Simulation summary

Compound  Case  Theory  Remark  Energy relative to the polar o-phase (Pca2_1) [meV per formula unit]
orthorhombic antipolar HfO2 (space group No. 61, Pbca) containing magnesium on 3.12% and molybdenum on 3.12% of its cation sites  unstressed, disorder represented by a single Hf30MgMoO64 quasirandom cell  r2SCAN+rVV10  not checked against measurements  -19.3
co-substituted antipolar Pbca-ZrO2 with La at a cation fraction of 6.25% and Cl at an anion fraction of 3.12%  unstressed, disorder represented by a single Zr30La2O62Cl2 quasirandom cell  LDA  not checked against measurements  -15.3
antipolar orthorhombic (Pbca) Hf0.75Zr0.25O2 doped with 3.12 cat.% Ca, charge-compensated by oxygen vacancies on 1.56% of the O sites  unstressed, disorder represented by a single Hf23Zr8CaO63 quasirandom cell  r2SCAN+rVV10  not checked against measurements  -18.5
P21/c monoclinic Hf0.5Zr0.5O2 with cation-site Y (3.12%) and anion-site F (1.56%)  unstressed, disorder represented by a single Zr16Hf15YO63F quasirandom cell  LDA  not checked against measurements  -40.8
tetragonal (P42/nmc) Hf0.5Zr0.5O2 with Al on 6.25% of the cation sites and H on 3.12% of the anion sites  stress-free, one quasi-random Hf15Zr15Al2O62H2 cell  r²SCAN  the same calculation in r2SCAN+rVV10 missed its lab check; the tetragonal cell is distorted, and is tetragonal only on average  12.4
monoclinic HfO2 (P21/c) with La on 6.25% of its metal sites, 1.56% of its O sites vacant as charge compensation and an extra 1.56% vacant without it  unstressed, disorder represented by a single Hf30La2O62 quasirandom cell  HSE06 on r2SCAN+rVV10 geometries  not checked against measurements  -40.8
monoclinic (P21/c) ZrO2 with Ca on 6.25% of the cation sites and Mo on 6.25% of the cation sites  stress-free, one quasi-random Zr28Ca2Mo2O64 cell  LDA  not checked against measurements  -27.7
tetragonal (P42/nmc) phase of ZrO2 with cation-site La on 3.12% of cation sites and anion-site Cl on 1.56% of anion sites  unstressed, disorder represented by a single Zr31LaO63Cl quasirandom cell  HSE06 on r2SCAN+rVV10 geometries  the same calculation in r2SCAN+rVV10 missed its lab check  37.3
orthorhombic antipolar ZrO2 (space group No. 61, Pbca) containing yttrium on 9.38% and vanadium on 9.38% of its cation sites  unstressed, disorder represented by a single Zr26Y3V3O64 quasirandom cell  r²SCAN  not checked against measurements; the polar phase is strongly distorted  37.0
tetragonal (P42/nmc) Hf0.5Zr0.5O2 with Ba on 6.25% of the cation sites and Nb on 12.5% of the cation sites  stress-free, one quasi-random Hf13Zr13Nb4Ba2O64 cell  r²SCAN  the same calculation in r2SCAN+rVV10 missed its lab check; the tetragonal cell is distorted, and is tetragonal only on average  -6.0
monoclinic (P21/c) HfO2 with Eu on 6.25% of the cation sites and compensating vacancies on 1.56% of the O sites  stress-free, one quasi-random Hf30Eu2O63 cell  r2SCAN+rVV10  not checked against measurements  -27.7
charge-compensated Al-doped tetragonal Hf0.75Zr0.25O2 (P42/nmc) with Al on 12.5% of cation sites and vacancies on 3.12% of O sites  unstressed, disorder represented by a single Hf21Zr7Al4O62 quasirandom cell  GGA-PBEsol  the same calculation in r2SCAN+rVV10 missed its lab check; the tetragonal cell is distorted, and is tetragonal only on average  -41.1
orthorhombic antipolar ZrO2 (space group No. 61, Pbca) containing strontium on 3.12% and molybdenum on 3.12% of its cation sites  unstressed, disorder represented by a single Zr30SrMoO64 quasirandom cell  GGA-PBEsol  not checked against measurements  -12.7
monoclinic Hf0.5Zr0.5O2 (P21/c) with La on 6.25% of its metal sites, 1.56% of its O sites vacant as charge compensation and an extra 1.56% vacant without it  unstressed, disorder represented by a single Hf15Zr15La2O62 quasirandom cell  r²SCAN  not checked against measurements  -26.3
P42/nmc tetragonal ZrO2 containing 3.12% lanthanum and 3.12% vanadium on the metal sites  unstressed, disorder represented by a single Zr30LaVO64 quasirandom cell  HSE06 on r2SCAN+rVV10 geometries  the same calculation in r2SCAN+rVV10 missed its lab check  -4.7
ZrO2 in the antipolar Pbca phase with Ca substituting on 3.12% of cation sites and O-site vacancies on 1.56% (compensating) plus 3.12% (uncompensated) of O sites  unstressed, disorder represented by a single Zr31CaO61 quasirandom cell  GGA-PBEsol  not checked against measurements  -9.5
ZrO2 with the monoclinic P21/c structure, C incorporated on 1.56% of anion sites, O-site vacancies (1.56%) providing charge compensation  relaxed lattice, Zr32CO62 simulation cell  HSE06 on r2SCAN+rVV10 geometries  not checked against measurements  -73.0
antipolar orthorhombic (Pbca) HfO2 with N on 3.12% of the anion sites and H on 3.12% of the anion sites  relaxed lattice, Hf32O60N2H2 simulation cell  r²SCAN  not checked against measurements  -16.1
monoclinic (P21/c) HfO2 with Al on 3.12% and Y on 3.12% of cation sites and compensating vacancies on 1.56% of O sites  unstressed, disorder represented by a single Hf30AlYO63 quasirandom cell  LDA  not checked against measurements  -49.0
tetragonal (P42/nmc) Hf0.5Zr0.5O2 with Al on 3.12% of the cation sites, Sc on 3.12% of the cation sites and compensating vacancies on 1.56% of the O sites  stress-free, one quasi-random Hf15Zr15AlScO63 cell  r²SCAN  the same calculation in r2SCAN+rVV10 missed its lab check  23.9
(Ca, Nb) co-doped monoclinic ZrO2 (P21/c) with 6.25% Ca and 12.5% Nb on the cation sites  unstressed, disorder represented by a single Zr26Nb4Ca2O64 quasirandom cell  LDA  not checked against measurements  -52.1
charge-compensated Sr-doped tetragonal Hf0.25Zr0.75O2 (P42/nmc) with Sr on 3.12% of cation sites and vacancies on 1.56% of O sites  unstressed, disorder represented by a single Zr24Hf7SrO63 quasirandom cell  HSE06 on r2SCAN+rVV10 geometries  the same calculation in r2SCAN+rVV10 missed its lab check  26.6
monoclinic (P21/c) Hf0.5Zr0.5O2 with La on 6.25% and Gd on 6.25% of cation sites and compensating vacancies on 3.12% of O sites  unstressed, disorder represented by a single Hf14Zr14La2Gd2O62 quasirandom cell  r2SCAN+rVV10  not checked against measurements  -5.4
charge-compensated Ba-doped tetragonal Hf0.25Zr0.75O2 (P42/nmc) with Ba on 6.25% of cation sites and vacancies on 3.12% of O sites  unstressed, disorder represented by a single Zr23Hf7Ba2O62 quasirandom cell  GGA-PBEsol  the same calculation in r2SCAN+rVV10 missed its lab check; the tetragonal cell is distorted, and is tetragonal only on average  -0.5